DFT results

gas-phase dissociative ionization e⁻ + BH3(OMe2) → BH3 + Me2O⁺ + 2 e⁻; r²SCAN-D4//ωB97X-D3(BJ) (remark: not checked against measurements); thermodynamic energy threshold E_thr at 0 K 10.29 eV